Calculated properties

r²SCAN predicts that FeNi12Sn3 [P4/mmm] has a mean Bader effective charge QB of Fe of 0.54 e, a mean Bader effective charge QB of Ni of -0.19 e and a mean Bader effective charge QB of Sn of 0.57 e.